First-principles data

| Crystal | Space group | System | Functional | Remark | Result |
|---|---|---|---|---|---|
| triclinic silver gold indium antimonide Ag2AuIn2Sb2 | P-1 | - | MS0 | - | density of states within about 0.4 eV of the Fermi level 0.346 states/eV per atom |
| rhombohedral hafnium indium nitride Hf6InN (11-20) surface | R-3 | 12.6 Å thick layer | LDA | - | work function 3.84 eV |
| tetragonal calcium scandium selenide CaScSe2 (100) surface | P4/nmm | 4.0 Å thick layer | r2SCAN | - | density of states within about 0.2 eV of the Fermi level 0.524 states/eV per atom |
| orthorhombic LaCuIn3 intermetallic | Fmm2 | - | PBEsol | - | lattice constant a 6.391 Å; lattice constant b 6.406 Å; lattice constant c 11.34 Å; density 7.822 g/cm³; mean distance to the nearest neighbour 2.706 Å; mean distance from Cu to its 5 nearest neighbours 2.577 Å |
| Mg2Pb3S3Se2 | R-3m | (11-20) surface, 4.0 Å film | AM05 | - | ionization potential 5.11 eV |
| monoclinic Hg2MgS3Se2Zn2 | C2 | - | N12 | - | mean electron effective mass 0.11 electron masses |
| tetragonal Sc3Ru2Cu intermetallic | P4/mmm | - | r2SCAN | - | density of states within about 0.4 eV of the Fermi level 0.509 states/eV per atom |
| monoclinic Ba3Cl2O5W | P2_1/m | - | HSE06 | - | theoretical widest gap near the Fermi level 5.218 eV; theoretical gap between filled and empty levels 5.218 eV |
| hexagonal As2O6Sr | P6_3/mcm | - | HSE03 | - | theoretical band gap 5.43 eV |
| orthorhombic palladium sulfide Pd2S3 | Pmmn | freestanding sheet, 2-layer stack | rVV10 | - | electron affinity 4.90 eV |
| rhombohedral zirconium indium carbide Zr6InC | R-3 | - | PET-OMAD-S (machine-learned potential) | - | bulk modulus 103 GPa |
| orthorhombic lanthanum bismuth antimonide LaBi2Sb2 (100) surface | Cmcm | 6.7 Å thick layer | PBEsol | - | work function 3.99 eV |
| orthorhombic AsIn3P2 (100) surface | Pmn2_1 | 6.3 Å thick layer | r2SCAN | - | theoretical band gap 0.87 eV |
| tetragonal barium palladium tin phosphide BaPd4SnP2 | P4/mmm | neutral phosphorus-on-palladium antisite defect, 32 atoms per supercell, pure elements as reference | r2SCAN+SOC | doubtful: it includes the strain energy of another functional's geometry | formation energy 0.91 eV |
| trigonal GeSi4Sn | P-3m1 | neutral silicon-on-tin antisite defect, 36 atoms per supercell, pure elements as reference | optB86b-vdW | doubtful: it includes the strain energy of another functional's geometry | formation energy -0.61 eV |
| rhombohedral lithium calcium silver phosphide Li2CaAg2P2 (10-11) surface | R-3m | 7.3 Å thick layer | MS-B86bl | - | electron affinity 2.77 eV |
| RbAgInCl6 | C2 | - | PBEsol | - | bulk modulus 15 GPa |
| tetragonal SSb4Sc5 (100) surface | I4/mmm | 4.0 Å thick layer | HSEsol | - | work function 3.83 eV |
| Mg4YPt2 | P42/mnm | neutral B interstitial, 28-atom cell | HSE06 | - | density of states within about 0.4 eV of the Fermi level 0.404 states/eV per atom |
| orthorhombic AsCu3Se4 | Pmn2_1 | - | r2SCAN+D3(BJ)-ATM | - | density of states within about 0.4 eV of the Fermi level 0.300 states/eV per atom |
| triclinic Mg3S5SeZn3 | P1 | - | WC | - | theoretical band gap 2.41 eV |
| tetragonal HfTiAg2 intermetallic | P4mm | (110) face, 9.4 Å thick layer | mTASK | - | work function 3.78 eV |
| monoclinic CuO8P2Sr2 (001) surface | C2/m | 6.3 Å thick layer | r2SCAN+D3(BJ)-ATM | not the ground state | net magnetic moment 0.08 μB per atom |
| Co23B6 | Fm-3m | Ge substituting for Co (next to 3 B), 1 in 23 | PBEsol | - | substitution energy 0.81 eV |